Y5Sb3O14 in Pm, No. 6 | HSE06 | calculated minimum direct energy gap 4.14 eV | calculated band gap including spin-orbit coupling 3.76 eV
Mn5SiO12 (10-1) surface in P-1, No. 2 | r2SCAN+U | surface energy 1.49 J m-2
GaCr2C in R-3m, No. 166 | r2SCAN | magnetic moment 0.00 μB per atom
GaRuNbO6 in P21 | r2SCAN | D_calc 6.17 g cm⁻³ | energy above the lowest-energy combination of other phases 47 meV/atom | crystal binding energy relative to isolated atoms 5.68 eV/atom | density of states at the Fermi energy 0.18 per eV per atom
RbLiFe2O4 in Pna21 | r2SCAN+U | calculated VBM–CBM gap 3.50 eV
Cu2Bi2Se5 in P-3m1, No. 164 | HSE06+D3 | magnetic moment 0.00 μB per atom
Ag3BaP in P3m1, No. 156 | r2SCAN | atomic volume 23.3 Å³ per atom
Ga3ScN4 in Cmc2_1, No. 36 | r2SCAN | D_calc 5.56 g cm⁻³ | energy above the lowest-energy combination of other phases 64 meV/atom | crystal binding energy relative to isolated atoms 4.93 eV/atom
MoInMgO4 in Imma, No. 74 | r2SCAN+U | compression modulus 161 GPa
InTi3N5 in Cm | r2SCAN | magnetic moment 0.00 μB per atom
FeCuO2F in P4/nmm, No. 129 | r2SCAN+U | formation enthalpy -1.47 eV/atom
CsCl-type AuCs | HSE06 | calculated VBM–CBM gap 1.17 eV; vs measured: optical gap = 2.6 eV (CsCl type, 298 K)